Calculated properties

compound & space group & case & theory & remark & result \\
\hline
α-cristobalite SiO$_2$(101) slab bearing 4.9 single silanols (≡Si-OH) per square nanometer of surface & - & band of the C-C stretch of CH bonded to two C and Ir (mixed with the scissor of CH2 bonded to two C; bend of CH bonded to two C and Ir; one mode per cell) at the reacting site after the step O-H* + Ir(MeCp)(chd) → O-Ir(chd)* + MeCpH (chd = 1,3-cyclohexadiene), simulation cell of 1.6 nm² & PBEsol & not checked against measurements; the product may have lower forms & infrared intensity (per cell, field normal to the surface) 1.5 km/mol \\
amorphous indium gallium oxide with an atomic In:Ga ratio of 1:5 & - & O atom (bonded to 3 Ga at 1.88 to 1.92 Å), quenched structure 6, no defects & LAK on r2SCAN geometries & such values missed their lab check; a learned potential made the glass & quadrupole coupling C_Q of ¹⁷O 6.13 MHz \\
gallium mononitride (GaN) & - & Si$_{i}$ center, defects of charge +2 at 1×10²⁰ cm⁻³, no scattering by free electrons or holes, mean over crystal directions & r2SCAN + T-matrix and Boltzmann transport & this method missed its lab check on dopants that give free carriers; the defect's scattering is probably a little low; its structure depends on the supercell's size & lattice thermal conductivity at 200 K 154 W/(m K); lattice thermal conductivity at 400 K 79.2 W/(m K); lattice thermal conductivity at 600 K 56.9 W/(m K) \\
amorphous indium zinc oxide with an atomic In:Zn ratio of 1:1 & - & O atom (bonded to 1 In and 3 Zn at 1.88 to 2.13 Å), quenched structure 7, no defects & r2SCAN with semicore states & such values missed their lab check; a learned potential made the glass & quadrupole coupling C_Q of ¹⁷O -1.84 MHz \\
tetragonal titanium trialuminide (Al$_3$Ti) & I4/mmm, No. 139 & isolated [100] wire in vacuum, 1.58 nm in diameter,, D0₂₂ structure, 48 atoms per repeat, Al$_{36}$Ti$_{12}$, 300 K, current along the wire axis & r2SCAN & not checked against measurements; magnetic here, unlike the bulk, perhaps spuriously; functionals differ widely on its moments & ballistic conductance 8.27 G₀; ballistic conductance per cross-sectional area 0.326 ×10¹⁵ S/m²; ratio to the bulk's ballistic conductance per area 0.592; ratio to the bulk's conductivity (at the same constant relaxation time) 0.281; share of the ballistic conductance in the majority spin channel 50 % \\
free-standing (001) slab of antipolar orthorhombic (Pbca) HfO$_2$ with 6 cation layers & - & Al in the cation layer nearest the surface, 2 Al-for-Hf substitution and 1 missing O per 52 Å² cell, nothing adsorbed, axes of the 10.0 × 5.2 × 5.0 Å cell & r2SCAN+rVV10 & not checked against measurements; the k-mesh can miss a band edge & ionisation energy (face near the dopants) 6.21 eV; ionisation energy (far face) 7.09 eV; electron affinity (face near the dopants) 2.33 eV; electron affinity (far face) 3.21 eV; calculated band gap (counting any surface states) 3.88 eV \\
Zn2SnO4 (P4122) with Sb on 3.12% of the Zn sites (7.7×10²⁰ cm⁻³) & - & periodic array of neutral dopants, site beside 4 O, at the undoped r2SCAN lattice, site symmetry 2, no spin-orbit coupling & TASK on r2SCAN geometries & the same calculation in HSE06 missed its lab check; the Fermi level is uncertain & Fermi level above the valence band edge 3.845 eV; rise of the absorption edge 0.944 eV \\
Al$_2$O$_3$-on-GaN heterostructure with (0001) substrate orientation & - & O atom (bonded to 3 Al at 1.79 to 1.84 Å; 5.2 Å from the defect's centre; 3.1 Å into the amorphous Al2O3 from the interface at the Ga face (0001) of GaN) at an O vacancy (charge +2; 1.1 Å into the amorphous Al2O3 from the interface at the Ga face (0001) of GaN) in a stack & r2SCAN ΔSCF on HSE06 geometries & atoms' shifts narrowly missed their lab check; one small model of the interface; the glass has partly ordered; includes a wider rearrangement of the stack & core-level O 1s binding-energy shift (relative to the mean line inside the amorphous Al2O3 without the defect) 0.57 eV \\
SiBrCl$_2$* scission to SiBrCl* + Cl* on Si-terminated ZrSi$_2$ (021) (axis convention c < a < b) & - & - & r2SCAN+rVV10//rev-vdW-DF2 & the same calculation in rev-vdW-DF2 missed its lab check; the barrier may be too low, as DFT didn't follow the whole path & activation barrier from the adsorbed reactant 0.42 eV \\
gas-phase formation of GeClI$_3$ and HCl from GeCl$_2$I$_2$ and HI by protonolysis & - & - & CCSD(T)//ωB97X-D3(BJ) & the same calculation in ωB97M-V missed its lab check on activation energies; its basis overbinds saddles with such heavy atoms, so the barrier is probably too low & activation enthalpy at 298 K (from separated reactants, singlet path) 138.0 kJ/mol \\
tetragonal tungsten silicide (WSi$_2$) & I4/mmm, No. 139 & N diffusing interstitially, [001] direction, where diffusivity is lowest & PBEsol + harmonic transition-state theory on rescaled r2SCAN geometries and vibrations & not checked against measurements & log10 of the diffusivity in m²/s (100 °C) -27.5; log10 of the diffusivity in m²/s (400 °C) -17.4; log10 of the diffusivity in m²/s (800 °C) -12.6; activation energy of diffusion (Arrhenius slope at 400 °C) 1.69 eV; log10 of the diffusion prefactor D0 in m²/s (400 °C) -4.7 \\
bilayer of α-In2Se3-type Al2Se3 (fourfold side down) on α-In2Se3-type Al2Se3 (fourfold side up) in AcBbA BaAcB stacking & - & site order: bottom to top, uppercase = anion & optB86b-vdW & not checked against measurements; sensitive to the choice of valence shells & interlayer spacing between the facing atomic planes 3.317 Å \\